First-principles data

Within r2SCAN, SrScOsO6 (P312) is found to have a net moment of 0.1 μB per atom.
Within r2SCAN+rVV10, BaGd2Se4 (Pnma) is found to have a net moment of 0.5 μB per atom.